{"formula": "Ge3Si5", "sg": "P3m1", "case": "-3% biaxial strain in the (0001) plane, other dimensions held", "xc": "hybrid DFT (HSE06)", "calculated smallest direct gap [eV]": 1.475}
{"formula": "B5N4P", "sg": "R3m", "case": "(0001) biaxial strain, ε = -1.5%", "xc": "DFT-PBE", "volume [Å³ per atom]": 6.8}